Computed values

Formula  Space group  Functional  V/N [Å3/atom]
Al2LaBaGe2  No. 164  PBEsol  25.0
Nb2Ta2Ti2C3  No. 12  PBEsol  13.4
Ga3AlLa4  No. 12  r2SCAN  25.6
ZnMgO2  No. 51  r2SCAN  9.5
PtCo3Nb4Ge4  No. 6  SevenNet-l3i5 (machine-learned potential)  14.8
GaSi2GeC3N  No. 6  HSE06  10.9
Zn2PtPd3  No. 123  r2SCAN  14.3
AlScY2N4  No. 12  PBEsol  12.1
Ir2Mo  No. 63  PBEsol  14.3
MnTa4Si  No. 124  r2SCAN  16.1
LiRbH2Br2Cl2  No. 5  HSE06  27.0
Ag2CaGeS4  No. 23  r2SCAN  21.9